First-principles data

Task: estimate the r2SCAN result for the (0001) surface of MoSi2 (P6222) (C40 structure, 19.7 Å slab, relaxed in the 1×1 cell, cut between atomic planes 2.19 Å apart, with Mo and Si outermost on both sides, for the outermost Si atom) (remark: treated as a metal, though r2SCAN gives it a small gap).
Answer: outward displacement from the ideal bulk position 0.03 angstrom, lateral displacement relative to the bulk-terminated position 0.07 angstrom, partial charge from Bader analysis -0.11 e and nearest-neighbor Si-Si distance 2.543 angstrom

Task: estimate the r2SCAN result for the (211) surface plane of cubic TiC (Fm-3m, #225) (15.9 Å slab, relaxed in the 1×1 cell, a cut that shares one atomic plane's atoms between the two sides, with C outermost on one side and Ti on the other, on the side cut with Ti outermost, for the C atom 0.66 Å below the outermost atom) (remark: may depend on the slab's thickness; r2SCAN probably overstates the clean faces' magnetism; the clean faces are a reconstruction, which may need heat to form).
Answer: outward displacement from the ideal bulk position 0.06 angstrom, lateral displacement relative to the bulk-terminated position 0.01 angstrom, partial charge from Bader analysis -1.84 e, d_min(C-Ti) 2.025 angstrom and on-site magnetic moment m 0.05 μ_B

Q: What does r2SCAN give for the (101) surface plane of tetragonal Ti₂N (P4₂/mnm, #136) (anti-rutile-type structure, 15.5 Å slab, relaxed in the 1×1 cell, cut between atomic planes 1.05 Å apart, with Ti outermost on both sides, for the Ti atom 2.40 Å below the outermost atom) (remark: r2SCAN probably overstates the clean faces' magnetism)?
A: The outward displacement from the ideal bulk position is -0.02 angstrom, the lateral displacement relative to the bulk-terminated position is 0.05 angstrom, the partial charge from Bader analysis is 1.06 e, the d_min(Ti-N) is 2.06 angstrom and the on-site magnetic moment m is 0.03 μ_B.

Q: What does r2SCAN give for the (111) surface plane of cubic ZrN (Fm-3m, #225) (15.9 Å slab, relaxed in the 1×1 cell, cut between atomic planes 1.32 Å apart, with N outermost on one side and Zr on the other, on the side cut with N outermost, for the N atom 2.44 Å below the outermost atom) (remark: r2SCAN probably overstates the clean faces' magnetism)?
A: The outward displacement from the ideal bulk position is -0.11 angstrom, the lateral displacement relative to the bulk-terminated position is 0.00 angstrom, the partial charge from Bader analysis is -1.85 e, the d_min(N-Zr) is 2.227 angstrom and the on-site magnetic moment m is 0.00 μ_B.